First-principles data

Calculations on a C atom (bonded to 3 H and N; one of 2 alike) of intact adsorbed SiH3(NMe2) on amorphous HfO2 with a surface OH density of 6.7 nm⁻² (adsorbate coverage of 0.84 per nm²) with r2SCAN ΔSCF on r2SCAN+rVV10 geometries (remark: its lab check passed, but had no case like this; one small patch, and a learned potential made the glass) yield a BE(C 1s) relative to E_vac of the surface prior to adsorption (single-line experimental calibration) of 290.48 eV.
Calculations on a C atom (in a molecule with no bond to the surface; bonded to H, 2 C and Ir; C-C 1.43 to 1.52 Å, C-Ir 2.12 Å; one of 4 alike) of intact adsorbed (1,5-cyclooctadiene)(ethylcyclopentadienyl)iridium on SiO2(101) (α-cristobalite, single SiOH: 4.9 nm⁻²) (adsorbate coverage of 0.61 per nm²) with r2SCAN ΔSCF on r2SCAN+rVV10 geometries (remark: its lab check passed, but had no case like this) yield a BE(C 1s) relative to E_vac of the surface prior to adsorption (single-line experimental calibration) of 289.47 eV.